First-principles data

- Cu2ZnSiS4(010) (Pmn2_1)/Sr3As4(010) (Fdd2) stack: r²SCAN+rVV10 ideal work of separation (W_sep) 0.579 J m-2, shortest nearest-neighbor distance across the interface 2.38 Å, interface dipole (ID) 0.788 eV
- P63/mmc Zr(0001) on Ia-3 Lu2O3(110): r²SCAN+rVV10 (remark: this method failed a lab check: work of separation) ideal work of separation (W_sep) 1.78 J m-2
- TaP(101) (I4_1md)/Au(111) (Fm-3m) stack, fit 3: r²SCAN+rVV10 ideal work of separation (W_sep) 2.67 J m-2, shortest nearest-neighbor distance across the interface 2.39 Å, Φ(film) − Φ(substrate) -0.519 eV
- WB2(0001) (P6_3/mmc)/NdTe(100) (Fm-3m) stack: r²SCAN+rVV10 ideal work of separation (W_sep) 2.25 J m-2, shortest nearest-neighbor distance across the interface 2.61 Å, Φ(film) − Φ(substrate) 3.31 eV
- BaZrO3(100) (Pm-3m)/Ge(110) (Fd-3m) stack, fit 4: r²SCAN+rVV10 ideal work of separation (W_sep) 0.694 J m-2, shortest nearest-neighbor distance across the interface 1.84 Å, interface dipole (ID) -1.14 eV
- IrO2(100) (P4_2/mnm)/Ga2Se3(010) (Cc) stack, fit 2: r²SCAN+rVV10 (remark: this method failed a lab check: work of separation) ideal work of separation (W_sep) 1.24 J m-2
- NiSi(011) (Pnma)/Zr(10-10) (P6_3/mmc) stack: r²SCAN+rVV10 ideal work of separation (W_sep) 5.09 J m-2, shortest nearest-neighbor distance across the interface 2.68 Å, Φ(film) − Φ(substrate) 0.935 eV
- PdCoO2(0001) (R-3m)/PtP2(100) (Pa-3) stack: r²SCAN+rVV10 (remark: this method failed a lab check: work of separation) ideal work of separation (W_sep) 4.09 J m-2
- CaSe(100) (Fm-3m)/BaZnF4(010) (Cmc2_1) stack: r²SCAN+rVV10 ideal work of separation (W_sep) 0.772 J m-2, shortest nearest-neighbor distance across the interface 2.27 Å, interface dipole (ID) 0.762 eV
- Dy(10-10) (P6_3/mmc)/ZrGe2(010) (Cmcm) stack: r²SCAN+rVV10 ideal work of separation (W_sep) 3.40 J m-2, shortest nearest-neighbor distance across the interface 2.83 Å, Φ(film) − Φ(substrate) -1.84 eV
- FeRh(110) (Pm-3m)/TaN(100) (Fm-3m) stack, fit 2: r²SCAN+rVV10 ideal work of separation (W_sep) 3.09 J m-2, shortest nearest-neighbor distance across the interface 2.49 Å, Φ(film) − Φ(substrate) 1.73 eV
- IrO2(110) (P4_2/mnm)/Co2Al9(001) (P2_1/c) stack: r²SCAN+rVV10 ideal work of separation (W_sep) 4.04 J m-2, shortest nearest-neighbor distance across the interface 1.86 Å, Φ(film) − Φ(substrate) 1.60 eV
- R3m MoS2(0001) on R-3m CuAlO2(11-20): r²SCAN+rVV10 ideal work of separation (W_sep) 0.490 J m-2, shortest nearest-neighbor distance across the interface 2.63 Å, interface dipole (ID) 0.478 eV
- Al(110) (Fm-3m)/Ta(110) (Im-3m) stack: r²SCAN+rVV10 ideal work of separation (W_sep) 3.88 J m-2, shortest nearest-neighbor distance across the interface 2.69 Å, Φ(film) − Φ(substrate) -0.687 eV
- Mo3Si(110) (Pm-3n)/AlAs(110) (F-43m) stack: r²SCAN+rVV10 (remark: this method failed a lab check: work of separation) ideal work of separation (W_sep) 3.02 J m-2
- Na2HgO2(001) (I4/mmm)/Cs2PbCl6(100) (Fm-3m) stack: r²SCAN+rVV10 ideal work of separation (W_sep) 0.210 J m-2, shortest nearest-neighbor distance across the interface 2.86 Å, interface dipole (ID) -1.05 eV